crystal; space group; system; method; remark; maximum site-projected spin moment [μB]
orthorhombic MnLiO2; Fddd; lead substituting for lithium (Pb_Li), site fraction 1/8; PBEsol; doubtful: two programs disagree under PBEsol; 4.097
tetragonal PdCoCaGe2 (100) surface; I-4m2; 6.1 Å slab; HSE06; doubtful; 1.816
trigonal Ba3Se2Po; P-3m1; neutral hydrogen at an interstitial site (H_i), 24 atoms per supercell; HSE06+SOC; doubtful: differences from other cells or methods may come from unequal k-meshes, smearings or other settings; 0.096
rhombohedral AlVSc2O6; R3; -; LDA; -; 1.648
H6PNO4; I-42d; Ge substituting for P, 1 in 4; DD-RSH-CAM; doubtful: the cell's symmetry or starting geometry may have kept it from a lower structure; 0.263
rhombohedral CeNaSe2; R-3m; -; MS0; -; 0.935
SrVZnF6; P312; (11-20) surface, 8.1 Å film; r²SCAN+rVV10; -; 2.425
cubic AlRuCa2O6; Fm-3m; -; r²SCAN+D3(BJ); not the ground state; 1.705